When a surface Zr atom (bonded to 6 O, and to O of the adsorbate; 1.7 Å below the adsorbate-free surface's top heavy atom) beside intact adsorbed MeOH on hydroxyl-covered monoclinic ZrO2(-111) with a bridging OH density of 4.5 × 10¹⁴ cm⁻² (adsorption density 0.75 nm⁻²) is calculated with HSE06 ΔSCF on r2SCAN+rVV10 geometries (remark: its lab check passed, but had no case like this; a bond of the surface opens; less sure for a transition metal in a compound), the zirconium 3d5/2 core-electron binding energy shift (ΔCEBE) from the same level in the substrate is 0.07 eV.